Compound, System, Theory, Result
product complex of the gas-phase reaction CoCp(CO)2 + Si(NH2)4 → Co(NHSi(NH2)3)(CO)2 + CpH, singlet; second reactant: a molecular model of an amino group; surface modeled: silicon nitride, ωB97X-D3(BJ), interatomic distance R(Co-C) for the bond cleaved during the reaction 3.66 angstrom; Mayer bond index of the Co-C bond that the reaction cleaves 0.00; interatomic distance R(H-N) for the bond cleaved during the reaction 2.69 angstrom; Mayer bond index of the H-N bond that the reaction cleaves 0.03; r(Co–N) for the bond made in the reaction 1.87 angstrom; Mayer bond order (MBO) of the Co–N bond created during the reaction 0.69
transition state of the gas-phase protolysis CoCp(CO)2 + HCOOH → Co(HCOO)(CO)2 + CpH, singlet pathway, ωB97X-D3(BJ), bond-breaking Co···C distance 2.08 angstrom; Mayer bond order of the breaking Co–C bond 2.16; bond-breaking H···O distance 1.54 angstrom; Mayer bond order of the breaking H–O bond 0.27; length of the developing cobalt–oxygen bond 2.72 angstrom; MBO of the forming Co–O bond 0.15
reactant complex of the gas-phase ligand exchange CoCp2 + AlH3 → CoHCp + AlH2Cp, in the doublet electronic state, ωB97X-D3(BJ), interatomic distance R(Co-C) for the bond cleaved during the reaction 2.09 angstrom; Mayer bond index of the Co-C bond that the reaction cleaves 2.18; interatomic distance R(Al-H) for the bond cleaved during the reaction 1.59 angstrom; Mayer bond index of the Al-H bond that the reaction cleaves 0.95; r(Co–H) for the bond made in the reaction 3.48 angstrom; Mayer bond order (MBO) of the Co–H bond created during the reaction 0.00
gaseous Co(CO)(NO)(OH2), name: aqua(carbonyl)(nitrosyl)cobalt, ωB97X-D3(BJ), R_Co–C 1.789 angstrom; R_Co–N 1.715 angstrom; cobalt–oxygen distance (centre to ligand) 2.086 angstrom; C-Co-N bond angle 123 °; C-Co-O bond angle 108 °; N-Co-O bond angle 128 °